Calculated properties

r2SCAN+rVV10 run on a rearranged form of bare C54-TiSi2(001), after adsorbing 7.7 Br per nm², 1.57 nm² cell (remark: a rebuilt layer, which a real surface needn't reach; from a provisional projection) finished: mean Br-Ti ICOHP (added Br bonded to 1 Ti) = -3.87 eV, mean Br-Ti bond order ICOBI (added Br bonded to 1 Ti) = 0.83
r2SCAN meta-GGA run on titanium (P63/mmc), He–vacancy complex (remark: not checked against measurements) finished: log10 of the vacancies per host atom needed to trap half of the He (100 °C) = -19.1, log10 of the vacancies per host atom needed to trap half of the He (400 °C) = -11.2, log10 of the vacancies per host atom needed to trap half of the He (800 °C) = -7.5
HSE06 hybrid DFT run on gallium monophosphide, substitutional Cr impurity at the Ga site (Cr_Ga), charge 0, spin 3/2, about C3v symmetry, nucleus: Ga with 4 P at 2.35 to 2.36 Å, 3.96 Å from the atom with the most spin, mean of 3 alike finished: net spin on the atom (in its Voronoi cell) = 0.019 electrons, net s spin on the atom (in its PAW sphere) = 0.008 electrons, net p spin on the atom (in its PAW sphere) = 0.015 electrons
r2SCAN+rVV10 run on α-cristobalite SiO2(101) with 4.9 single silanols per nm², band of the O-H stretch of OH bonded to Si (one mode per cell) at the reacting site after the step Si-O-H* + HfCl4 → Si-O-HfCl3* + HCl (earlier: SiCl4 binds at O-H and loses Cl as HCl, then H2O replaces the grafted group's Cl with OH, releasing HCl (three times)), 1.6 nm² cell (remark: such values missed their lab check in r2SCAN+rVV10; the product may have lower forms) finished: harmonic wavenumber = 3863 cm-1, anharmonic wavenumber (Morse estimate) = 3678 cm-1, harmonic wavenumber with D in place of H = 2813 cm-1
LDA on PBEsol geometries run on aluminium (Fm-3m), Nb randomly substituted for Al, 5.8 per 100 lattice sites finished: density of states at the Fermi level = 0.42 states/(eV atom)
HSE06 (relaxed in HSE06) run on a-In-Zn-O (In:Zn = 1:3) containing an O_i defect, at a site where it rests at charge 0 as a peroxide ion, with O bonded to Zn at 2.01 Å, Zn at 2.09 Å, In at 2.21 Å, and O bonded to Zn at 1.97 Å, In at 2.15 Å (remark: a learned potential made the glass; not checked against measurements, and a related check on crystals missed; the RPA puts such levels lower in energy; one site in one model) finished: transition level below conduction band (0/-2) = 0.47 eV
HSE06 hybrid DFT run on gallium mononitride, substitutional Ru impurity at the Ga site (Ru_Ga), charge -1, spin 2, about Cs symmetry, nucleus: Ga with 4 N at 1.95 Å, 5.22 Å from the atom with the most spin (remark: the ground state is unsure; the isotropic part lacks core polarization) finished: principal ⁶⁹Ga hyperfine value (smallest in size) = 4.55 MHz, principal ⁶⁹Ga hyperfine value (middle in size) = 4.56 MHz, principal ⁶⁹Ga hyperfine value (largest in size) = 5.70 MHz
r2SCAN molecular dynamics run on Cl/Si0.5Ge0.5(100)-(2×1) at a coverage of 1 Cl per dimer atom, one impact of a neutral 35 eV Ar atom, incident along the normal, aimed at a point 0.1 Å from the middle of the widest gap between the top atoms, on a line that passes 1.85 Å from Ge 1.2 Å below the top and 0.23 Å from Ge 2.5 Å below the top, slab at 0 K, depths below the host's highest atom, negative above it (remark: one trajectory, not a mean) finished: kinetic energy of the slab (at 234.2 fs) = 3.87 eV, kinetic energy of the slab (at 276.2 fs) = 4.66 eV, kinetic energy of the slab (at 360.2 fs) = 4.09 eV
r2SCAN on HSE06 geometries run on elemental silicon, Au–Sb complex (Au_Si–Sb_Si), charge +1, spin 1/2, about Cs symmetry, nucleus: Si with 3 Si at 2.32 to 2.35 Å and 1 Au at 2.42 Å, with the most spin (remark: the ground state is unsure; the isotropic part lacks core polarization) finished: isotropic ²⁹Si hyperfine coupling a = -88.5 MHz, axial ²⁹Si hyperfine coupling b (A∥ = a + 2b) = -31.1 MHz
r2SCAN on r2SCAN+rVV10 geometries run on hydroxylated bixbyite Y2O3(111), with 3.1 bridging OH per nm², C atom (in C2H5Zn; bonded to 3 H and C) of the adsorbed product of the step O-H* + ZnEt2 → O-ZnEt* + C2H6, coverage 0.52 per nm² (remark: the product may have lower forms) finished: Bader charge of C (ground state) = 0.01 e, Bader charge of C (with the core hole, counting its charge) = -1.07 e, adsorbate's gain of Bader electrons with the core hole (which overstates the charge transfer) = 0.13
HSE06 ΔSCF on r2SCAN+rVV10 geometries run on hydroxylated bixbyite In2O3(111) surface with 3.4 bridging OH groups per nm², surface In atom (bonded to 4 O, and to 2 F of the adsorbate; 1.7 Å below the adsorbate-free surface's top heavy atom) beside reacted MoF6 (split into F5MoO (with O from the slab, on In) and F (on In)), coverage 0.56 per nm² (remark: its lab check passed, but had no case like this; its calibration, in a metal, may not carry over; other products may be lower) finished: core-level In 3d5/2 binding energy (from the vacuum level of the adsorbate-free surface, calibrated to one measured line) = 448.99 eV
rev-vdW-DF2 run on monolayer PtS2 on a polar monolayer of CuInP2S6, √3×√3 on 1×1 cells, rotated by 30°, the polar layer strained to fit, the polar layer's dipole towards PtS2, which lies on its side with the Cu (remark: not checked against measurements; this method probably binds layers somewhat too strongly) finished: interlayer binding energy = 20.43 meV/Å²
LAK ΔSCF on r2SCAN geometries run on monoclinic HfO2(001) slab confined between the (001) faces of two Ti3AlC electrodes, added O atom (bonded to 1 Al at 1.86 Å and 2 Hf at 2.02 to 2.20 Å; 1.9 Å into the monoclinic HfO2(001) from the electrode's outer plane) at interstitial O (1.9 Å into the monoclinic HfO2(001) from the electrode's outer plane) in a stack (remark: atoms' shifts narrowly missed their lab check; one small model of the interface; the stack's own moments are left out; the shift's zero is unsure by a few tenths of an eV) finished: core-level O 1s binding-energy shift (relative to the mean line 3 to 5.5 Å from the metal in the monoclinic HfO2(001) without the defect) = -0.89 eV
DD-RSH-CAM run on ordered GeSe0.75S0.25 (P-1), substitutional Rh impurity at the Ge site (Rh_Ge), an ordered alloy, on the 2i site with 1 S + 2 Se neighbours at a mean 2.53 Å finished: distance from the Rh atom to its nearest neighbour, Ge (charge -2) = 2.43 Å, displacement of the Rh atom from the lattice site (charge -2) = 0.95 Å, distance from the Rh atom to its nearest neighbour, Ge (charge -3) = 2.39 Å, displacement of the Rh atom from the lattice site (charge -3) = 0.95 Å
PBE0-D3(BJ)/SMD//B3LYP-D4 run on the aqueous cleavage of the Si-Ge bond of SiH(GeH3)2-GeH3 (a cluster model of SiGe) by NH2O⁻, 3 further explicit waters, etchant at 1 mol/L, associative path (remark: this method missed its lab check; no saddle was found, so a constrained structure stands in for it) finished: Gibbs energy of the first transition state relative to the separated reactants (Si-O forms, 25 °C) = 35.2 kJ/mol, Gibbs energy of the second transition state relative to the separated reactants (Si-Ge breaks, 25 °C) = 51.0 kJ/mol
optB86b-vdW on r2SCAN geometries run on Ti2AlC (P63/mmc), Li migration by the vacancy mechanism, on Al's site, paired with a vacancy of Al (remark: the same calculation in r2SCAN missed its lab check; a structure wasn't relaxed in its final electronic state) finished: activation energy of diffusion at a fixed vacancy concentration = 0.76 eV
r2SCAN meta-GGA run on carbon (Fd-3m), helium interstitial at the Lomer edge dislocation, Burgers vector 1/2⟨110⟩, line along ⟨110⟩, glide plane (001), core structure: 5/7 ring, one defect per 10.1 Å of line (remark: this method missed its lab check in Si; the crystal between the cell's cores is strongly sheared) finished: binding energy to the dislocation (positive if they attract, Fermi level 0.05 eV above the valence band) = 3.51 eV, binding energy to the dislocation (positive if they attract, Fermi level 3.5 eV above the valence band) = 3.67 eV
ωB97M-V on a saddle from the learned potential OrbMol-v2 run on gas-phase ligand-exchange reaction Mo(CH2CHCH2)4 + AlCl3 → Mo(CH2CHCH2)3Cl + Al(CH2CHCH2)Cl2 (remark: not checked against measurements; DFT didn't confirm this saddle) finished: transition-state electronic energy relative to the separated reactants (singlet path, step 1 of 2) = -17.6 kJ/mol
HSE06 hybrid DFT run on oxygen vacancy near the a-La2O3/a-HfO2 interface, 0.5 Å into the amorphous HfO2 from interface 1 (remark: one site in one model; this method missed its lab check) finished: transition level above valence band of amorphous La2O3 (+1/0) = 3.62 eV
HISS run on a C vacancy with added H near the interface of nitrided SiO2 on the polar faces of 4H-SiC, 3.8 Å into the 4H-SiC from interface 1, the Si face, (0001), of 4H-SiC against nitrided SiO2 (remark: one site in one model; the passivant doesn't stay bonded at the defect; the defect moves or rebonds away from this site; not checked against measurements) finished: binding energy (positive if bound) relative to a free H atom (charge -1 before and after) = 2.73 eV, binding energy (positive if bound) relative to a free H atom (charge -2 before and after) = 1.91 eV, binding energy (positive if bound) relative to a free H atom (Fermi level at the CBM of 4H-SiC) = 1.91 eV
HSE06 hybrid DFT run on aluminium nitride, substitutional Sb impurity at the N site (Sb_N), charge +1, spin 1/2, about C3v symmetry, nucleus: Al with 4 N at 1.85 to 1.95 Å and 1 Al at 2.61 Å, 4.73 Å from the atom with the most spin, mean of 3 alike (remark: the isotropic part lacks core polarization) finished: isotropic ²⁷Al hyperfine coupling a = 7.95 MHz, axial ²⁷Al hyperfine coupling b (A∥ = a + 2b) = 1.57 MHz
LAK on r2SCAN geometries run on amorphous In-Ga-Zn oxide (In:Ga:Zn = 5:1:3), O atom (bonded to 4 In; to 3 In without the defect; 3.80 Å from the defect) at interstitial H (charge -1; as a hydroxyl; nearest metals In at 2.5 Å, In at 2.5 Å, Zn at 2.5 Å, In at 2.6 Å and In at 2.7 Å) (remark: such values missed their lab check; a learned potential made the glass; it may ionize in a larger cell; metals trap two of the electrons, and in HSE06 such forms are almost never as stable as charge +1; includes a lasting rearrangement of the glass) finished: quadrupole coupling C_Q of ¹⁷O = 3.99 MHz
DD-PBE0 on HSE06 geometries run on hexagonal lanthanum sesquioxide, Hf–N complex (Hf_La–N_O), charge +1, spin 1/2, on the O site with 6 La at a mean 2.73 Å, about C1 symmetry, nucleus: La with 6 O at 2.35 to 2.75 Å and 1 N at 2.82 Å, 2.82 Å from the atom with the most spin (remark: this charge is never the stable one) finished: net spin on the atom (in its Voronoi cell) = 0.013 electrons
r2SCAN+rVV10 run on β-Si3N4(0001) with surface densities of 6.0 nm⁻² for NH2 and 6.0 nm⁻² for NH, gain peak (mostly the bend of NH bonded to two Si) in the infrared difference spectrum (after less before, reacting groups only, field normal to the surface, 20 cm-1 line width) of the step Mo(CO)6 → Mo(CO)5* + CO, 1.5 nm² cell (remark: not checked against measurements; the product may have lower forms) finished: infrared intensity gained (per cell, as that of one line of the same height) = 16 km/mol